DFT results

PBEsol on rescaled r2SCAN geometries gives cleavage through a sheet of Mo on Co sites in the (111) plane of CoSi2 in Fm-3m (fluorite-type structure, 2.05 Mo per nm² or 1 per 4 primitive cells of the plane, neutral cell, cut between atomic planes 1.53 Å apart, with Si outermost on both sides) (remark: not checked against measurements) a change in work of separation per Mo solute atom vs. the undoped crystal, without surface relaxation of -0.30 eV, a rigid-block cohesive strength estimated at the separation of maximum traction in r2SCAN of 28.1 GPa and a relative change in cohesive strength vs. the pure crystal (estimated at the r2SCAN peak-stress separation) of -3.6 %. r2SCAN+rVV10 on r2SCAN geometries predicts that cleavage through a sheet of Mo on Ir sites in the (111) plane of Ir in Fm-3m (3.91 Mo per nm² or 1 per 4 primitive cells of the plane, neutral cell, cut between atomic planes 2.22 Å apart) (remark: not checked against measurements) has a change in work of separation per Mo solute atom vs. the undoped crystal, without surface relaxation of 0.46 eV, a rigid-block cohesive strength estimated at the separation of maximum traction in r2SCAN of 46.3 GPa and a relative change in cohesive strength vs. the pure crystal (estimated at the r2SCAN peak-stress separation) of 2.8 %.